Computed values

According to r2SCAN+rVV10, Sr_Hf–V_O pair at the 180° (010) DW in polar o-phase HfO2 (Pca2_1) (Pbca-like DW, reversed tetragonal mode, in-register polar layers, q = 0, pair at nonpolar parent positions (0, 0, 0) and (0.25, -0.25, -0.25), O site (CN = 3), ADW = 53 Å² per pair) (remark: the defect changes its form as the wall passes) has a shortest Sr bond length at the most stable site at the domain wall of 2.38 angstrom and a net atomic charge of Sr from Bader analysis, most stable site at the DW of 1.59 e.
According to r2SCAN+rVV10, Sr dopant on the Zr site at the 180° (010) domain wall in orthorhombic Pca2_1 ZrO2 (DW type: tetragonal pattern conserved with no polar-layer offset, charge: -2, defect position in nonpolar parent cell: (0, 0, 0), DW area per defect: 54 Å²) has a shortest Sr bond length at the most stable site at the domain wall of 2.32 angstrom, a net atomic charge of Sr from Bader analysis, most stable site at the DW of 1.58 e, a shortest Sr bond length in the preferred domain of 2.28 angstrom and a q_Bader(Sr) in the preferred domain of 1.59 e.